α-quartz SiO2(0001) with 9.7 geminal silanols per nm², etch step (*O)2Si(OH)2 + HBr(g) → (*O)2SiBr(OH) + H2O(g) (HBr replacing OH), 1.44 nm² cell / transition-state theory on r2SCAN+rVV10 (remark: this method missed its lab check on barriers) / log10 of the rate per empty site in s⁻¹ for gas-phase reactant at 1 Torr crossing the barrier at 25 °C -12.4 / log10 of the rate per empty site in s⁻¹ for gas-phase reactant at 1 Torr crossing the barrier at 250 °C -6.2 / log10 of the rate per empty site in s⁻¹ for gas-phase reactant at 1 Torr crossing the barrier at 600 °C -2.8 / log10 k_ads→TS (s⁻¹) at 25 °C, adsorbed state as reactant -6.8 / log10 k_ads→TS (s⁻¹) at 250 °C, adsorbed state as reactant 1.0 / log10 k_ads→TS (s⁻¹) at 600 °C, adsorbed state as reactant 5.2